Task: estimate the N12 result for a neutral Mg vacancy (11-fold site) in SrMg6Zn4 (space group P-6m2) (33-atom cell, from the pure elements) (remark: doubtful: it includes the strain energy of another functional's geometry).
Answer: defect formation energy 1.34 eV

Task: estimate the HSE06 result for a neutral missing W atom (v_W) (6-fold site) in monoclinic TaW2MoAs6 (space group Cm, no. 8) (30-atom cell, from the pure elements) (remark: doubtful: it includes the strain energy of another functional's geometry).
Answer: defect formation energy 2.18 eV

Q: What does r2SCAN+rVV10 give for rhombohedral MgLa2MnO6(11-20) (space group R-3, no. 148) (11.0 Å film) (remark: doubtful: the result may have an error that comes from the set-up or the analysis)?
A: The largest spin moment on one atom is 2.564 μB.

Q: What does HSE06 give for monoclinic In2Al3As5(010) (space group Cm, no. 8) (4.1 Å film)?
A: The ionization energy is 5.88 eV.